First-principles data

LDA gives Pb substituting for Bi in Bi2InS4Cl (space group C2/m) (1 in 6) (remark: doubtful: the moment doesn't fit the electron count, so bands are partly filled on this k-mesh) a total spin moment per cell of 0.697 μB and a maximum local spin moment of 0.129 μB.
OFR2 predicts that a S_{Br} center (1-fold site) in Rb2TeBr6 (space group I4/m, tetragonal) (site fraction 1/24) has a total spin moment per cell of 1 μB and a maximum local spin moment of 0.200 μB.
r²SCAN+rVV10 gives a Na_{Mo} center in scheelite-type CaMoO4 (site fraction 1/4) a total spin moment per cell of 5 μB and a maximum local spin moment of 1.129 μB.
HSE predicts that a neutral Sb vacancy (site 4 of 4) in a sheet of Sb4SSeTe4 (20-atom cell) (remark: doubtful) has a total spin moment per cell of 0.000 μB and a maximum local spin moment of 0.000 μB.
SCAN0 gives a neutral V_{H} center (next to 1 O) in K2H6CoP2O8 (space group C2/m, monoclinic) (calculated in a cell of 38 atoms) a total spin moment per cell of 7 μB and a maximum local spin moment of 3.264 μB.
GGA-PBEsol predicts that a Mo_{Ca} center in calcium aluminum oxide (CaAl2O4) (space group P21/m, monoclinic) (site fraction 1/4) has a total spin moment per cell of 4 μB and a maximum local spin moment of 2.286 μB.
PBEsol+SOC predicts that a Li_{C} center in rhombohedral graphite (C) (space group R-3m, rhombohedral) (site fraction 1/50) (remark: doubtful: the moment doesn't fit the electron count, so bands are partly filled on this k-mesh) has a total spin moment per cell of 2.06 μB, a maximum local spin moment of 0.316 μB and a maximum on-site orbital magnetic moment (absolute value) of 0.000 μB.
r²SCAN gives a neutral N_{i} center in HfGe2Si3N8 (space group R-3m, rhombohedral) (calculated in a cell of 28 atoms) a total spin moment per cell of 1 μB and a maximum local spin moment of 0.408 μB.
vdW-DF-cx predicts that a neutral Fe_{i} center in ZnFePO5 (space group P-1, triclinic) (calculated in a cell of 32 atoms) (remark: doubtful: the moment doesn't fit the electron count, so bands are partly filled on this k-mesh) has a total spin moment per cell of 4.196 μB and a maximum local spin moment of 3.717 μB.
r²SCAN predicts that a neutral H interstitial in KIBr6 (space group P-1) (24-atom cell) has a total spin moment per cell of 1 μB and a maximum local spin moment of 0.431 μB.
LDA gives a neutral Vac_{F} center (next to 1 V) in rubidium vanadium fluoride (Rb2VF4) (space group I4/mmm, tetragonal) (calculated in a cell of 28 atoms) a total spin moment per cell of 0.989 μB and a maximum local spin moment of 3.097 μB.
r²SCAN gives a neutral V_{Al} center (site 1 of 2) in AlSeO4F (space group P-1, triclinic) (calculated in a cell of 28 atoms) a total spin moment per cell of 3 μB and a maximum local spin moment of 0.539 μB.